Computed values

PW91 gives a sheet of Bi2S3 a calculated smallest direct gap of 1.482 eV.

HSEsol gives ZrSi$_{3}$O$_{8}$ [C222] a calculated band gap of 5.94 eV.

LAK gives Ni$_{2}$PtMn [Cmmm] (remark: not the ground state; doubtful: it includes the strain energy of another functional's geometry) a formation energy of -0.25 eV/atom.

GGA-PBEsol gives Cd$_{4}$SnSeTe$_{4}$ [Cm] (in the SnGe$_{4}$SeTe$_{4}$ lattice) a density of states within about 0.2 eV of the Fermi level of 0.170 states/eV per atom.